| compound | system | functional | remark | initial-state O 1s binding energy relative to the average for oxygen in the defect-free film [eV] | initial-state O 1s core-level shift (CLS) from the same atom's binding energy in the pristine structure [eV] |
|---|---|---|---|---|---|
| a-InGaZnO4 cooled at a rate of 270 × 10¹² K/s | O atom (bonded to 3 In and 2 Ga; to 3 In and 1 Ga without the defect; 2.82 Å from the defect) at an O vacancy (charge +2; the missing O was bonded to 3 In and 1 Ga; nearest metals In at 2.2 Å, In at 2.3 Å, Ga at 2.3 Å, In at 2.7 Å and In at 3.4 Å) | r²SCAN | not checked against measurements; a learned potential made the glass; the structure isn't a minimum in HSE06; without the cell's charged background, about 0.2 eV higher per unit of positive charge; with the core hole its sign may differ | 0.58 | 0.14 |